First-principles data

| formula | functional | distance to the nearest W atom (at its lowest site) [Å] | height above the clean surface's outermost atom (at its lowest site) [Å] | Bader charge (at its lowest site) [e] | magnitude of its Hirshfeld spin moment (at its lowest site) [μB] |
|---|---|---|---|---|---|
| a single Pd adatom on W(211) | GGA-PBEsol | 2.57 | 1.25 | -0.56 | 0.00 |